First-principles data

compound	symmetry	case	theory	remark	top zone-centre optical mode [1/cm]
TlAlSSe	R3m	(0001) plane strained biaxially by +0.75%	optB88-vdW	without LO-TO splitting	348